First-principles data

1. PtTe5 (P-3m1): r2SCAN+rVV10, for the best-conducting or the mean polarisation (remark: above a zero of ε1 at 0.19 eV that is too damped to count) lowest plasmon resonance energy (max-conductivity or avg. polarization) 17.90 eV